Formula & Symmetry & System & Method & Remark & Surface energy [J/m²] \\
\hline
NaOsO3 & Pnma & (100) surface, 10.7 Å film & r2SCAN meta-GGA & - & 1.24 \\
PbCs2SbH & No. 11 & (010) surface, film thickness 11.6 Å & PET-MAD-S 1.6 (machine-learned potential) & - & 0.33 \\
Ta4Ru3Al intermetallic & No. 123 & (110) surface, film thickness 6.3 Å & DFT (PBEsol) & - & 2.32 \\
WRh3 intermetallic & No. 59 & (100) surface, film thickness 10.8 Å & HSE06 hybrid DFT & doubtful: it includes the strain energy of another functional's geometry & 2.75 \\